Calculated properties

hexagonal gallium nitride was studied in DFT (r2SCAN), where its top of the phonon bands (156-site supercell, without LO-TO splitting) equals 742 cm-1.

zinc-blende ZnS in F-43m, no. 216 was studied in DFT (r2SCAN), where its top of the phonon bands (216-site supercell, without LO-TO splitting) equals 352 cm-1.

Within DFT (r2SCAN), 2H-tungsten diselenide (2H polytype, at the measured lattice) is found to have a top of the phonon bands (120-site supercell, without LO-TO splitting) of 313 cm-1.

magnesium oxide in Fm-3m, no. 225 was studied in DFT (r2SCAN), where its top of the phonon bands (160-site supercell, without LO-TO splitting) equals 703 cm-1.

Within DFT (r2SCAN), wurtzite beryllium oxide is found to have a top of the phonon bands (224-site supercell, without LO-TO splitting) of 1090 cm-1.